Simulation summary

r²SCAN on HSE06 geometries predicts that a native silicon interstitial (Si<sub>i</sub>) in 3C-CSi (space group F-43m) (3C host, spin-1/2 center in the +3 charge state, symmetry close to C_3v) (remark: the cell is far too small for this state) has a sum of C atomic spin populations of 0.23 electrons and a sum of Si atomic spin populations of 0.77 electrons.